Calculated properties

Q: What does PBEsol on HSE06 geometries give for Sr on Zr's site next to a vacancy of O in monoclinic ZrO2 (P21/c) (charge +1, spin 1/2, on the O site with 3 Zr at a mean 2.09 Å, about C1 symmetry, nucleus: Zr with 7 O at 2.02 to 2.38 Å, 2.34 Å from the atom with the most spin) (remark: this charge is never the stable one; the isotropic part lacks core polarization)?
A: The anisotropic component (A∥ − A$_{iso}$)/2 of the ⁹¹Zr hyperfine tensor is -1.16 MHz.